First-principles data

- Sc₃PdGaAl₂Ge₂ (Amm2): r2SCAN Pd–Al nearest-neighbor distance 2.57 Å, Al–Ge nearest-neighbor distance 2.58 Å, Ga–Ge nearest-neighbor distance 2.62 Å, Sc–Pd nearest-neighbor distance 2.79 Å
- CeIrSi₂ (Cmcm): r2SCAN resistivity × MFP, worst axis 44.5 ×10⁻¹⁶ Ω m²